First-principles data

Formula & Space group & Theory & Result \\
\hline
SrMgAg2Zn2 & P-3m1 & r²SCAN & wavelength of the dip in R(λ) 520 nm; reflectance at the dip 52 % \\
Ga$_{2}$O$_{9}$V$_{4}$ & C2/c & HSE06 & calculated E$_{gap}$ 2.40 eV \\